DFT results

compound, space group, system, functional, remark, result
free-standing (110) slab of monoclinic (P21/c) Hf0.5Zr0.5O2 with 8 cation layers, -, "Hf and Zr in alternate planes, with 3 HCl taken up on each face per 38 Å² cell", one-shot HSE06 on r²SCAN+rVV10 orbitals and geometries, not checked against measurements; sensitive to the arrangement of H; the k-mesh can miss a band edge, ionisation energy I measured to the upper of the slab's two vacuum levels 8.81 eV; lower of the two faces' vacuum levels minus the valence band edge energy 8.68 eV; χ (face with higher E_vac) 3.92 eV; lower-vacuum-level-side electron affinity 3.79 eV; computed E_g (counting any surface states) 4.89 eV
monoclinic HfO2, P21/c, "Ti on Hf's site next to interstitial O, charge -1, spin 1/2, about C1 symmetry, nucleus: O with 1 O at 2.03 Å and 3 Hf at 2.08 to 2.22 Å, 2.03 Å from the atom with the most spin", PBEsol on HSE06 geometries, this charge is never the stable one, a_iso(¹⁷O) -34.4 MHz; uniaxial hyperfine constant b of the oxygen-17 nucleus (A∥ = a + 2b) -61.5 MHz; quadrupolar coupling constant χ of oxygen-17 -4.00 MHz; Voronoi atomic spin population ρ 0.380 electrons
pristine RuO2(110), -, "ordered monolayer of the amine C12H27N (R-NH2 → RNH2*, R = dodecyl)", BEEF-vdW on rev-vdW-DF2 geometries, "this kind of calculation missed its lab check; r2SCAN+rVV10's magnetism here may be an artefact; at one density or more, not every molecule is bonded to the surface; at one density or more, without spin, though the layer may be magnetic", "most favourable monolayer density in terms of energy per molecule (of 2.55, 3.4 and 5.1) 2.55 molecules/nm²"
reaction Hf(NH3)CpCl* → HfCpCl* + NH3* on Hf/N-terminated HfN(100), -, -, harmonic transition-state theory on RPBE//rev-vdW-DF2, -, "log10(k_f/s⁻¹) at 200 °C 10.2; log10(k_f/s⁻¹) at 300 °C 10.6; log10(k_f/s⁻¹) at 400 °C 11.0; log10 k_b (s⁻¹ per site, unit coverages) at 300 °C 3.6"
Q³ α-cristobalite SiO2(101) surface (4.9 SiOH nm⁻²), -, "band of the O-H stretch of weakly hydrogen-bonded OH bonded to Si (the higher in wavenumber of 2 such; one mode per cell) at the reacting site after the step O-H* + MoCl5 → O-MoCl4* + HCl, 1.6 nm² cell", r²SCAN+rVV10, the product may have lower forms, mean bond distance of the stretching bonds 0.966 angstrom; Cartesian force constant of the bonded pair projected onto the bond axis 48.2 eV/Å²; hydrogen-bonded H···O separation 2.38 angstrom
3C-SiC, F-43m, "defect pair of an interstitial H atom and a C-on-Si antisite defect, 3C polytype, charge 0, C3v symmetry, local vibrational mode: the 2nd highest of 5, a bend or wag of H across its bond to C, 2-fold degenerate", r2SCAN meta-GGA, may lie within the host's longitudinal optical band, fractional contribution of the defect's hydrogen atom to the kinetic energy of the mode 0.56; kinetic energy fraction of the mode localized on a C neighbor at 1.10 Å from the defect H 0.28; fractional contribution of the defect's carbon atom to the kinetic energy of the mode 0.03
inverse spinel SnZn2O4, P4_122, Ga on the Sn site, HSE06 hybrid DFT, -, "nearest-neighbour Ga–O distance, charge state +1 1.92 angstrom; magnitude of the Ga displacement from its lattice site for defect charge +1 0.30 angstrom; nearest-neighbour Ga–O distance, charge state -1 1.95 angstrom; magnitude of the Ga displacement from its lattice site for defect charge -1 0.01 angstrom"
reaction Ti(CH3)Cl3* → Ti(CH2)Cl3* + H* on Al-terminated γ-TiAl(110) precovered with 3.7 CH3CH(CH2)CH3 per nm², -, 1.37 nm² cell, rev-vdW-DF2, "the barrier may be too high, as the path starts above the reactants' lowest state; the surface itself rearranges; the layer rearranges into a higher form than its reference, and a lower one may exist; may include a further rebuilding of the surface", "d_TS(C-H), breaking bond 1.48 angstrom; TS imaginary mode frequency with a frozen slab (absolute value) 1055 cm-1; net charge on the adsorbate at the saddle point (Bader partitioning) -2.42 e; ZPE correction to E_a,fwd -0.18 eV"
hydroxyl-terminated α-Al2O3(0001) at a bridging OH coverage of 15.3 nm⁻², -, "surface O atom (bonded to 2 Al, and to Al of the adsorbate; level with the adsorbate-free surface's top heavy atom; one of 3 alike) beside the adsorbed product of the step O-H* + (O)2AlEt* → (O)3Al* + C2H6 (earlier: AlEt3 monomer binds at O-H and loses Et as C2H6, then the grafted group loses Et as C2H6 to another O-H), coverage 0.73 per nm²", HSE06 ΔSCF on r²SCAN+rVV10 geometries, "its lab check passed, but had no case like this; the product may have lower forms", "O 1s BE (vs. E_vac of the adsorbate-free surface, one-point calibration to experiment) 533.92 eV; O 1s binding energy shift relative to the substrate peak -0.23 eV"
wurtzite GaN, P63mc, "Ca on Ga's site next to interstitial H, charge +1, spin 1/2, about C1 symmetry, nucleus: N with 3 Ga at 1.96 to 1.98 Å and 1 Ca at 2.28 Å, with the most spin", r²SCAN on HSE06 geometries, in a test radical the isotropic part was over 25% off the all-electron value, a_iso(¹⁴N) 34.4 MHz; ¹⁴N dipolar HFCC A_dip (A∥ = A_iso + 2A_dip) 25.4 MHz
ZnGaInO4, P2/m, "Rh on the Ga site, Ga and Zn ordered in rows, charge -1, spin 1/2, about Cs symmetry, nucleus: Zn with 4 O at 1.95 to 1.99 Å, 3.14 Å from the atom with the most spin, mean of 2 alike", DD-PBE0 on HSE06 geometries, "the sign means little, as η is near 1", eQV_zz/h (⁶⁷Zn) 7.57 MHz
"tetragonal SrTiO3(001) with SrO termination, initially bare, after exchange of 7.4 O/nm², each for 2 F", -, "removal of one surface atom as TiF4(g), 1.21 nm² cell", RPBE//r²SCAN+rVV10, "not checked against measurements; a rebuilt layer, which a real surface needn't reach; an upper bound", "ΔE_removal at the most favorable site found, with any ligands drawn from the surface 3.61 eV"